First-principles data

r²SCAN with spin–orbit coupling run on LuZn3As3 (space group P63/mmc) finished: valence-band spin-splitting energy = 0.00 meV, spin-splitting parameter α of the valence band = 0.00 eV Å, conduction band spin-splitting energy = 0.00 meV, spin-splitting coefficient αCB = 0.00 eV Å
r²SCAN with spin–orbit coupling run on ordered Mg0.5Cd0.5S (space group P3m1) finished: valence-band spin-splitting energy = 0.00 meV, conduction band spin-splitting energy = 0.00 meV
r²SCAN with spin–orbit coupling run on KNaCd2Br6 (space group R3) finished: valence-band spin-splitting energy = 43 meV, conduction band spin-splitting energy = 0.00 meV
r²SCAN with spin–orbit coupling run on Bi2PtNaCs (space group Cmcm) finished: valence-band spin-splitting energy = 0.00 meV, spin-splitting parameter α of the valence band = 0.00 eV Å, conduction band spin-splitting energy = 0.00 meV, spin-splitting coefficient αCB = 0.00 eV Å
r²SCAN with spin–orbit coupling run on CuSrO2I (space group Cmcm) finished: valence-band spin-splitting energy = 0.00 meV, spin-splitting parameter α of the valence band = 0.00 eV Å, conduction band spin-splitting energy = 0.00 meV, spin-splitting coefficient αCB = 0.00 eV Å
r²SCAN with spin–orbit coupling run on SrGeSe2 (space group Pmc21) finished: valence-band spin-splitting energy = 45 meV, conduction band spin-splitting energy = 21 meV, spin-splitting coefficient αCB = 0.24 eV Å
r²SCAN with spin–orbit coupling run on Sn2Na3ClF6 (space group R-3c) finished: valence-band spin-splitting energy = 0.00 meV, spin-splitting parameter α of the valence band = 0.00 eV Å, conduction band spin-splitting energy = 0.00 meV, spin-splitting coefficient αCB = 0.00 eV Å
r²SCAN with spin–orbit coupling run on AlSc3Se6 (space group Cmc21) finished: valence-band spin-splitting energy = 0.00 meV, spin-splitting parameter α of the valence band = 0.08 eV Å, conduction band spin-splitting energy = 0.00 meV
r²SCAN with spin–orbit coupling run on In2PoS4 (space group I4/m) finished: valence-band spin-splitting energy = 0.00 meV, spin-splitting parameter α of the valence band = 0.00 eV Å, conduction band spin-splitting energy = 0.00 meV, spin-splitting coefficient αCB = 0.00 eV Å
r²SCAN with spin–orbit coupling run on Pb2IF3 (space group Cmcm) finished: valence-band spin-splitting energy = 0.00 meV, spin-splitting parameter α of the valence band = 0.00 eV Å, conduction band spin-splitting energy = 0.00 meV, spin-splitting coefficient αCB = 0.00 eV Å
r²SCAN with spin–orbit coupling run on V2TiBi6O16 (space group C2) finished: valence-band spin-splitting energy = 1 meV, conduction band spin-splitting energy = 10 meV, spin-splitting coefficient αCB = 0.14 eV Å
r²SCAN with spin–orbit coupling run on HgSiF6 (space group R-3) finished: valence-band spin-splitting energy = 0.00 meV, spin-splitting parameter α of the valence band = 0.00 eV Å, conduction band spin-splitting energy = 0.00 meV, spin-splitting coefficient αCB = 0.00 eV Å
r²SCAN with spin–orbit coupling run on Al2CaAs2 (space group R-3m) finished: valence-band spin-splitting energy = 0.00 meV, spin-splitting parameter α of the valence band = 0.00 eV Å, conduction band spin-splitting energy = 0.00 meV, spin-splitting coefficient αCB = 0.00 eV Å
r²SCAN with spin–orbit coupling run on C14H9Cl3N2OS (space group P-1) finished: valence-band spin-splitting energy = 0.00 meV, spin-splitting parameter α of the valence band = 0.00 eV Å, conduction band spin-splitting energy = 0.00 meV, spin-splitting coefficient αCB = 0.00 eV Å
r²SCAN with spin–orbit coupling run on HgLi3Na3Cl8 (space group R-3m) finished: valence-band spin-splitting energy = 0.00 meV, spin-splitting parameter α of the valence band = 0.00 eV Å, conduction band spin-splitting energy = 0.00 meV, spin-splitting coefficient αCB = 0.00 eV Å
r²SCAN with spin–orbit coupling run on InCaF5 (space group Immm) finished: valence-band spin-splitting energy = 0.00 meV, spin-splitting parameter α of the valence band = 0.00 eV Å, conduction band spin-splitting energy = 0.00 meV, spin-splitting coefficient αCB = 0.00 eV Å
r²SCAN with spin–orbit coupling run on C25H35NO4 (space group P1) finished: valence-band spin-splitting energy = 0.00 meV, conduction band spin-splitting energy = 0.00 meV
r²SCAN with spin–orbit coupling run on InF3 (space group Cmcm) finished: valence-band spin-splitting energy = 0.00 meV, spin-splitting parameter α of the valence band = 0.00 eV Å, conduction band spin-splitting energy = 0.00 meV, spin-splitting coefficient αCB = 0.00 eV Å
r²SCAN with spin–orbit coupling run on Sr4Te3Se (space group P2/c) finished: valence-band spin-splitting energy = 0.00 meV, spin-splitting parameter α of the valence band = 0.00 eV Å, conduction band spin-splitting energy = 0.00 meV, spin-splitting coefficient αCB = 0.00 eV Å
r²SCAN with spin–orbit coupling run on PaCa2K3S6 (space group C2/m) finished: valence-band spin-splitting energy = 0.00 meV, spin-splitting parameter α of the valence band = 0.00 eV Å, conduction band spin-splitting energy = 0.00 meV, spin-splitting coefficient αCB = 0.00 eV Å
r²SCAN with spin–orbit coupling run on HfSc3Rb3Se8 (space group R-3m) finished: valence-band spin-splitting energy = 0.00 meV, spin-splitting parameter α of the valence band = 0.00 eV Å, conduction band spin-splitting energy = 0.00 meV, spin-splitting coefficient αCB = 0.00 eV Å
r²SCAN with spin–orbit coupling run on PbCdOS (space group P63mc) finished: valence-band spin-splitting energy = 15 meV, conduction band spin-splitting energy = 460 meV
r²SCAN with spin–orbit coupling run on TiOS (space group P21/m) finished: valence-band spin-splitting energy = 0.00 meV, spin-splitting parameter α of the valence band = 0.00 eV Å, conduction band spin-splitting energy = 0.00 meV, spin-splitting coefficient αCB = 0.00 eV Å
r²SCAN with spin–orbit coupling run on Ga2Na2GeSe6 (space group Fdd2) finished: valence-band spin-splitting energy = 0.00 meV, spin-splitting parameter α of the valence band = 0.09 eV Å, conduction band spin-splitting energy = 0.00 meV
r²SCAN with spin–orbit coupling run on ZnBiO2F (space group P4mm) finished: valence-band spin-splitting energy = 0.00 meV, conduction band spin-splitting energy = 110 meV, spin-splitting coefficient αCB = 1.2 eV Å
r²SCAN with spin–orbit coupling run on C4H8ClF2NO2 (space group P21/c) finished: valence-band spin-splitting energy = 0.00 meV, spin-splitting parameter α of the valence band = 0.00 eV Å, conduction band spin-splitting energy = 0.00 meV, spin-splitting coefficient αCB = 0.00 eV Å
r²SCAN with spin–orbit coupling run on C15H12ClN3O (space group P-1) finished: valence-band spin-splitting energy = 0.00 meV, spin-splitting parameter α of the valence band = 0.00 eV Å, conduction band spin-splitting energy = 0.00 meV, spin-splitting coefficient αCB = 0.00 eV Å
r²SCAN with spin–orbit coupling run on C10H20Br2GeS4 (space group P2/c) finished: valence-band spin-splitting energy = 0.00 meV, spin-splitting parameter α of the valence band = 0.00 eV Å, conduction band spin-splitting energy = 0.00 meV, spin-splitting coefficient αCB = 0.00 eV Å
r²SCAN with spin–orbit coupling run on C16H16BClFeO3 (space group P-1) finished: valence-band spin-splitting energy = 0.00 meV, spin-splitting parameter α of the valence band = 0.00 eV Å, conduction band spin-splitting energy = 0.00 meV, spin-splitting coefficient αCB = 0.00 eV Å
r²SCAN with spin–orbit coupling run on TaAg7S6 (space group Pc) finished: valence-band spin-splitting energy = 12 meV, conduction band spin-splitting energy = 0.00 meV
r²SCAN with spin–orbit coupling run on Sr2As2O7 (space group C2/m) finished: valence-band spin-splitting energy = 0.00 meV, spin-splitting parameter α of the valence band = 0.00 eV Å, conduction band spin-splitting energy = 0.00 meV, spin-splitting coefficient αCB = 0.00 eV Å
r²SCAN with spin–orbit coupling run on C10H9N3O2 (space group P21) finished: valence-band spin-splitting energy = 0.00 meV, conduction band spin-splitting energy = 0.00 meV